According to r2SCAN, an In atom (bonded to 4 O; 3.23 Å from the defect) at interstitial H (charge -1; as H on metal; nearest metals Zn at 1.8 Å, Zn at 2.0 Å, Ga at 2.0 Å, Ga at 2.8 Å and Zn at 3.1 Å) in amorphous InGaZnO4 generated with a cooling rate of 3 K/ps (remark: not checked against measurements; a learned potential made the glass; usually not the lowest form at this charge; without the cell's charged background, about 0.2 eV higher per unit of positive charge; with the core hole its sign may differ) has an initial-state chemical shift of the In 1s binding energy from its mean in the defect-free film of 0.43 eV and an initial-state In 1s core-level binding energy shift relative to the same atom in the defect-free structure of 0.00 eV.